First-principles data

An O atom (bonded to 2 In, 1 Ga and 1 Zn; 2.73 Å from the defect) at interstitial H (charge -1; as H on metal; nearest metals Zn at 1.7 Å, In at 1.8 Å, Zn at 2.8 Å, In at 2.8 Å and Ga at 2.9 Å) in amorphous InGaZnO4 was studied in DFT (r2SCAN) (remark: not checked against measurements; a learned potential made the glass; usually not the lowest form at this charge; without the cell's charged background, about 0.2 eV higher per unit of positive charge; with the core hole its sign may differ), where its initial-state ΔBE(O 1s) vs. the O mean in the defect-free film equals 0.15 eV and its change in the atom's initial-state O 1s binding energy on introducing the defect equals -0.33 eV. A Ga atom (bonded to 4 O; 2.71 Å from the defect) at interstitial H (charge +1; as a hydroxyl; nearest metals Zn at 2.4 Å, In at 2.6 Å, Zn at 2.6 Å, Ga at 2.7 Å and In at 2.8 Å) in amorphous In-Ga-Zn-O (In:Ga:Zn = 2:1:1) was studied in DFT (r2SCAN) (remark: not checked against measurements; a learned potential made the glass; includes a lasting rearrangement of the glass; without the cell's charged background, about 0.2 eV higher per unit of positive charge; with the core hole its sign may differ), where its initial-state ΔBE(Ga 1s) vs. the Ga mean in the defect-free film equals -0.38 eV and its change in the atom's initial-state Ga 1s binding energy on introducing the defect equals -0.16 eV. Within DD-r2SCAN, a Hf-site vacancy in baddeleyite-type HfO2 (total spin moment of 1 μB in the -1 charge state and 0 μB in the -2 charge state, with a metastable structure in the -1 charge state) (remark: one charge is never the lowest (negative U); such values missed their lab check) is found to have a relaxation energy in charge state -1, from the equilibrium geometry of charge state -2 of 1.61 eV, a Huang-Rhys parameter for charge state -1, from the relaxed geometry of charge state -2 of 59, an accepting-mode phonon energy ħΩ for charge state -1, along the -1/-2 configuration coordinate of 24 meV, a relaxation energy in charge state -2, from the equilibrium geometry of charge state -1 of 1.67 eV, a Huang-Rhys parameter for charge state -2, from the relaxed geometry of charge state -1 of 54 and an accepting-mode phonon energy ħΩ for charge state -2, along the -1/-2 configuration coordinate of 28 meV. the reaction Ru(chd)(CO)* → Ru(CO)* + chd* on Ru(0001) (chd: 1,3-cyclohexadiene) was studied in rev-vdW-DF2 (remark: this method puts whole depositions too far uphill), where its surface reaction energy ΔE, each adsorbate in its own cell equals 0.10 eV. Within r2SCAN ΔSCF on HSE06 geometries, an N atom (bonded to 3 Si at 1.74 to 1.82 Å; 1.8 Å from the defect's centre; 1.8 Å into the amorphous Si3N4 from the interface at the N face (000-1) of Al0.25Ga0.75N) at a Si dangling bond (backed by three N) (charge 0; spin moment 1 μB; 1.0 Å into the amorphous Si3N4 from the interface at the N face (000-1) of Al0.25Ga0.75N) in a stack of Si3N4 on the polar faces of Al0.25Ga0.75N (remark: atoms' shifts narrowly missed their lab check; one small model of the interface; the mean of any spin-split line) is found to have a N 1s core-level shift relative to the same atom in the defect-free structure of -0.09 eV. Within rev-vdW-DF2, NH2/Ir(111) (methylcyclopentadienyl precoverage 1.9 nm⁻²) (periodic surface cell of 1.61 square nanometres) (remark: this method missed its lab check on clean surfaces) is found to have a reaction energy of formation from gaseous NH3 and gaseous H2 of -0.20 eV. Within HSE06 ΔSCF on r2SCAN+rVV10 geometries, a Cl atom (in ClMoO2; bonded to Mo; accepting an H bond from O) of the adsorbed product of the step O-H* + MoO2Cl2 → O-MoO2Cl* + HCl on GaN(0001) with 0.75 ML OH and 0.25 ML H2O together capping every top Ga atom (0.95 nm⁻² coverage) (remark: not checked against measurements; the slab has an unscreened polarization field; the surface is metastable, as it has a lower form; the product may have lower forms) is found to have a Cl 2p3/2 CLS vs. Mo-bonded Cl in gas-phase MoO2Cl2 of -3.51 eV. Within HSE06 on r2SCAN+rVV10 geometries, non-polar orthorhombic (Pbcn) Hf0.5Zr0.5O2 with Ga on 3.12% of the cation sites and Ta on 3.12% of the cation sites (stress-free, one quasi-random Hf15Zr15GaTaO64 cell) (remark: not checked against measurements) is found to have an energy referenced to the polar Pca21 structure of 2.4 meV per formula unit. Ge(SiH3)(OH)2–SiH3 + H2O (aqueous Ge–Si cleavage assisted by NH3, SiGe cluster model) (3 extra explicit H2O, [etchant] = 1 M, associative pathway) was studied in ωB97M-V/SMD//B3LYP-D4 (remark: this method missed its lab check; ωB97M-V's barriers for Ge and SiGe are far above those from measured etch rates), where its effective activation Gibbs energy at 25 °C (maximum rise above the lowest preceding minimum, reactants included) equals 111.4 kJ/mol, its log10 of the pseudo-first-order Eyring rate constant per bond in s⁻¹ at 25 °C and 1 mol/L etchant equals -6.7 and its log10 of the bimolecular Eyring rate constant per bond (L mol⁻¹ s⁻¹, 25 °C, dilute limit) equals -6.7. Within rev-vdW-DF2, an ordered monolayer of the phosphonic acid C8H19O3P (R-PO(OH)2 → RPO3* + H2, R = octyl) on pristine (110) facet of W (2-molecule cell, 4.04 molecules/nm²) (remark: this kind of calculation missed its lab check) is found to have a monolayer thickness d between the uppermost atoms of the uncoated substrate and of the molecules, neglecting H of 10.7 Å. PdSn4 (Ccce) (r2SCAN-optimized geometry with lattice parameters c < a < b) was studied in r2SCAN with spin–orbit coupling + Boltzmann transport with a constant relaxation time (remark: the same calculation in r2SCAN missed its lab check on Hall coefficients for a constant mean free path; the mean Hall coefficient's sign depends on the scattering that is assumed), where its ordinary Hall effect (OHE) coefficient in a weak a-axis magnetic field at 295 K (negative for electrons) equals 1.73 ×10⁻¹⁰ m³/C, its ordinary Hall effect (OHE) coefficient in a weak b-axis magnetic field at 295 K (negative for electrons) equals 2.63 ×10⁻¹⁰ m³/C, its weak-field ordinary Hall constant at 295 K for a c-axis field (positive if hole-like) equals 3.32 ×10⁻¹⁰ m³/C and its low-field ordinary Hall constant at 295 K, averaged over field directions (positive if hole-like) equals 2.56 ×10⁻¹⁰ m³/C. Within hybrid DFT (HSE06), a substitutional Ag impurity at the Zn site in ZnO (spin state with total moment 2 μB for defect charge +1 and 1 μB for defect charge 0) (remark: such energies were too low in their lab check) is found to have a vertical photoluminescence energy for electron capture at charge +1 of 1.67 eV and a vertical hole photoionization energy of the defect in charge state +1 of 0.88 eV. Within ωB97M-V/SMD//B3LYP-D4, the aqueous cleavage of the Ge-O bond of Ge(GeH3)3-OH (a cluster model of germanium) by H2O2 (keeping its O-O bond) (3 further explicit waters, etchant at 1 mol/L, associative path) (remark: this method missed its lab check) is found to have a relative electronic energy of the pre-reactive complex (separated reactants set to zero) of -39.0 kJ/mol, a ΔEel(separated reactants → TS1, Ge–O formation + 2 H transfers) of 45.6 kJ/mol, an electronic energy of the intermediate adduct with respect to the isolated reactants of 44.5 kJ/mol, an electronic energy of TS2 (Ge–O bond cleavage and 2 H transfers) relative to separated reactants of 45.1 kJ/mol and a ΔE_elec of the product complex vs. separated reactants of -42.4 kJ/mol. Within harmonic transition-state theory on optB88-vdW//rev-vdW-DF2, AlI2* dissociation to AlI* + I* on the CoAl(110) surface exposing both Al and Co (remark: the same calculation in rev-vdW-DF2 missed its lab check on barriers; a bond is so stretched that an adsorbate may be little more than its pieces) is found to have a log10 of the forward rate constant in s⁻¹ at 200 °C of 11.1, a log10 of the forward rate constant in s⁻¹ at 300 °C of 11.4 and a log10 of the forward rate constant in s⁻¹ at 400 °C of 11.6. the aqueous cleavage of the Si-F bond of Si(OSiH3)(OH)2-F (a cluster model of fluorinated SiO2) by acid hydrolysis with H3O⁺ (3 extra explicit H2O, [etchant] = 1 M, associative pathway) was studied in LC-ωPBE-D3(BJ)/SMD//B3LYP-D4 (remark: this method missed its lab check; probably too high, as the hydronium must stay beside the bond), where its relative free energy of the product complex (PC) at 25 °C, with the sum of the isolated reactants set to zero equals 62.3 kJ/mol. the reaction dmap* → CH3N(CH3)CHCH(CH3)O* + H* on Ni/Si-terminated NiSi(111) (dmap: 1-dimethylamino-2-propoxide) was studied in r2SCAN+rVV10//rev-vdW-DF2 (remark: not checked against measurements), where its surface reaction energy ΔE, each adsorbate in its own cell equals -0.44 eV.